Calculated properties

At the optB88-vdW level, orthorhombic WPt in #51 (lattice fixed to that of TaPt) shows a theoretical energy band gap of 0.00 eV. According to HSE06, orthorhombic ordered Zn0.25Cd0.75Te in #38 has a theoretical direct gap E_g,dir of 1.576 eV. At the r²SCAN level, tetragonal LaSeO in #139 shows a formation energy of -2.87 eV/atom. According to PBEsol, orthorhombic Ga5AlN6 in #21 has a longitudinal sound velocity v_l (polycrystalline) of 7.673 km s⁻¹, a transverse acoustic velocity v_T in polycrystalline form of 4.353 km s⁻¹ and a Debye temperature from elastic constants of 643.6 K. According to r²SCAN, tetragonal Bi2O2Se in #139 (remark: without LO-TO splitting) has an ω_max(Γ) of 434 cm⁻¹. According to HISS+SOC, tetragonal ZrPdCu in #107 has an electronic DOS in a window of about ±0.2 eV centered on the Fermi energy of 0.331 states/eV per atom and a mean Fermi speed of 5.836 10⁵ m/s. According to PBEsol, monoclinic Y2InSc3O6 in #12 has a bulk modulus B of 122 GPa. According to r²SCAN, monoclinic Na2LaBiTe4 in #10 has an average distance from Te to its 6 nearest neighbors of 3.241 Å.